Computed values

Calculations on a Si atom (bonded to 1 H at 1.47 Å, 2 Si at 2.34 to 2.35 Å and 1 Ge at 2.38 Å; bonded to the added H; 4.6 Å into the Si0.75Ge0.25 from the Si0.75Ge0.25/SiO2 interface at the channel's upper face) at a Si vacancy with added 4 H (charge 0; 3.0 Å into the Si0.75Ge0.25 from the Si0.75Ge0.25/SiO2 interface at the channel's upper face) in a stack of HfO2/SiO2 on strained Si0.75Ge0.25(001) with the in-plane lattice constant of Si with HSE06 ΔSCF (remark: atoms' shifts narrowly missed their lab check; one small model of the interface; the alloy is an ordered stand-in; the frozen core made Si's shifts 12% too large in test molecules) yield a core-level Si 2p binding-energy shift (relative to the same atom without the defect) of -0.16 eV. With LDA, we obtain for Ga2Te3 bilayer (α-In2Se3 type) with the upper layer fourfold side down on the lower layer fourfold side up, sliding from AcBbA BcCaB to AcBbA CaAbC (stacking sequence read from the bottom up, capital letters denote anions) (remark: not checked against measurements; rough, as the gap is nearly or fully closed; a layer's own planes slip at some shifts, so it may keep its form only by symmetry) a change in the electrostatic potential step (vacuum above minus below) of -11.4 mV and a switchable 2D polarization (half the magnitude of the change in the vertical dipole per area) of 0.051 pC/m. Calculations on N on O's site next to Y on Hf's site in monoclinic HfO2 (space group P21/c) (in its lowest form at each charge) with DD-r2SCAN (remark: the supercell may bias an open shell's anisotropy; not checked against measurements) yield a slope of the formation energy with tensile biaxial strain in the (001) plane (charge +3, Fermi level at the valence band top) of -140 meV/% and a slope of the formation energy with tensile strain under uniaxial stress along [100] (charge +3, Fermi level at the valence band top) of -73 meV/%. Calculations on GaN(10-10) with one OH on each top Ga and one H on each top N, after adsorption of 8.1 HF per nm² (cell area 0.99 nm²) with r2SCAN+rVV10 (remark: a rebuilt layer, which a real surface needn't reach) yield a highest occupied level of the slab's upper half (relative to vacuum) of -5.33 eV and a lowest unoccupied level of the slab's upper half (relative to vacuum) of -2.46 eV. Calculations on the recoil ejection of W from the surface of initially clean W(110) surface with O at a coverage of 4.7 × 10¹⁴ cm⁻² (W given 12.58 eV along the outward surface normal, 10 W-W and 2 W-O bonds to the rest of the surface, Δz = 1.15 Å below the highest atom, 0.85 nm² cell, 0 K, single run) with r2SCAN molecular dynamics yield a rise of the W (at 152.23 fs) of 3.52 Å, a rise of the W (at 206.23 fs) of 4.02 Å and a rise of the W (at 272.23 fs) of 4.51 Å. With HSE06 at r2SCAN's lattice, we obtain for Li on Ga's site in beta-Ga2O3 (space group C2/m) (charge 0, at a 4-fold site of Ga, Cs symmetry, atom: the defect's Li, with 4 O as neighbours) a single-atom (Einstein) wavenumber (stiffest axis, with all other atoms held) of 558 cm-1. Calculations on C absorbed interstitially beneath the Si-terminated RhSi(011) surface (MnP-type structure) (cell axes with b < a < c, 1.3 C/nm², most stable site 2.15–4.3 Å below the surface) with r2SCAN+rVV10 on rescaled rev-vdW-DF2 geometries (remark: the same calculation in rev-vdW-DF2 missed its lab check on pure metals; a whole plane shifted sideways, so it may depend on the slab's size) yield an absorption energy (C taken from gaseous CH4 minus 2 H2, negative if exothermic) of 4.27 eV and an energy relative to C on the surface of 1.28 eV. Calculations on a free-standing Hf0.5Zr0.5O2 slab (parent phase: polar orthorhombic Pca21, orientation: (101), cation layers: 8) (P ∥ c, alternating Hf/Zr planes, 3 HCl(ads)/37 Å² on each face) with r2SCAN+rVV10 (remark: not checked against measurements; it may have no barrier to the lower form; only metastable) yield a mean bond length of Cl bound to 1 cation (at the polarization's positive face) of 2.40 Å, a mean Bader charge of Cl bound to 1 cation (at the polarization's positive face) of -0.63 e, a mean bond length of Cl bound to 3 cations (at the polarization's positive face) of 2.74 Å, a mean Bader charge of Cl bound to 3 cations (at the polarization's positive face) of -0.69 e, a mean bond length of O bound to 3 cations (at the polarization's positive face) of 2.13 Å and a mean Bader charge of O bound to 3 cations (at the polarization's positive face) of -1.30 e.